* amorphous indium-zinc oxide (1:3 In:Zn), Zn atom (neighbours O at 1.97, 1.98 and 2.12 Å; H at 1.63 Å; nearest metal Zn at 2.93 Å; 1.63 Å from the defect) at interstitial H (charge -1; as H on metal; nearest metals Zn at 1.6 Å, Zn at 1.7 Å, Zn at 2.8 Å, Zn at 3.1 Å and Zn at 3.2 Å): HSE06 ΔSCF on r2SCAN geometries (remark: not checked against measurements; a learned potential made the glass; usually not the lowest form at this charge; includes a lasting rearrangement of the glass; without the cell's charged background, about 0.2 eV higher per unit of positive charge) core-level Zn 2p binding-energy shift (relative to its element's mean in the defect-free film) 0.39 eV
* amorphous indium-zinc oxide (1:5 In:Zn), Zn atom (neighbours O at 1.93, 1.94 and 2.02 Å; H at 1.71 Å; nearest metal Zn at 2.73 Å; 1.71 Å from the defect) at an O vacancy holding one H (charge +1; as H on metal; the missing O was bonded to 4 Zn; nearest metals Zn at 1.9 Å, Zn at 2.0 Å, Zn at 2.1 Å, Zn at 2.1 Å and Zn at 3.5 Å): LAK ΔSCF on r2SCAN geometries (remark: not checked against measurements; a learned potential made the glass; without the cell's charged background, about 0.2 eV higher per unit of positive charge) core-level Zn 2p binding-energy shift (relative to its element's mean in the defect-free film) 0.17 eV
* amorphous mixed oxide of indium, gallium and zinc in the atomic proportions 1:2:1, Zn atom (with a share of the trapped electrons; neighbours O at 1.97, 2.05 and 2.08 Å; nearest metal Ga at 2.48 Å; 2.02 Å from the defect) at an O vacancy (charge 0; the missing O was bonded to 2 Ga and 2 Zn; nearest metals Ga at 1.3 Å, Zn at 1.8 Å, Zn at 2.0 Å, Ga at 2.4 Å and Ga at 3.2 Å): HSE06 ΔSCF on r2SCAN geometries (remark: not checked against measurements; a learned potential made the glass; includes a lasting rearrangement of the glass) core-level Zn 2p binding-energy shift (relative to its element's mean in the defect-free film) 0.35 eV
* amorphous gallium-zinc oxide (1:5 Ga:Zn), Zn atom (neighbours O at 1.96, 1.96, 2.03 and 2.14 Å; nearest metal Zn at 2.88 Å), undefected host, quenched structure no. 7: r2SCAN ΔSCF (remark: not checked against measurements; a learned potential made the glass) core-level Zn 2p binding-energy shift (relative to its element's mean in the defect-free film) 0.16 eV
* amorphous In-Zn oxide (In:Zn = 1:2), Zn atom (with a share of the trapped electrons; neighbours O at 1.96, 1.99 and 2.00 Å; nearest metal Zn at 2.72 Å; 3.24 Å from the defect) at an O vacancy holding one H (charge -1; as H on metal; the missing O was bonded to 2 In and 2 Zn; nearest metals Zn at 1.9 Å, In at 2.1 Å, In at 2.3 Å, Zn at 2.7 Å and Zn at 3.2 Å): HSE06 ΔSCF on r2SCAN geometries (remark: not checked against measurements; a learned potential made the glass; it may ionize in a larger cell; metals trap two of the electrons, and in HSE06 such forms are almost never as stable as charge +1; without the cell's charged background, about 0.2 eV higher per unit of positive charge) core-level Zn 2p binding-energy shift (relative to its element's mean in the defect-free film) -0.53 eV
* zinc-blende ZnSe (F-43m), In on Zn's site, charge +1, atom: Zn with 4 Se at 2.44 to 2.49 Å, 4.1 Å from the defect: PBEsol ΔSCF on r2SCAN geometries (remark: such values missed their lab check, which had only other elements) core-level Zn 2p binding-energy shift (relative to the perfect crystal) 0.35 eV
* amorphous Ga-Zn oxide (Ga:Zn = 2:1), Zn atom (neighbours O at 1.90, 1.98 and 2.04 Å; H at 1.72 Å; nearest metal Ga at 2.91 Å; 1.72 Å from the defect) at interstitial H (charge -1; as H on metal; nearest metals Zn at 1.7 Å, Zn at 1.7 Å, Ga at 2.5 Å, Ga at 3.1 Å and Ga at 3.3 Å): HSE06 ΔSCF on r2SCAN geometries (remark: not checked against measurements; a learned potential made the glass; usually not the lowest form at this charge; includes a lasting rearrangement of the glass; without the cell's charged background, about 0.2 eV higher per unit of positive charge) core-level Zn 2p binding-energy shift (relative to its element's mean in the defect-free film) 0.16 eV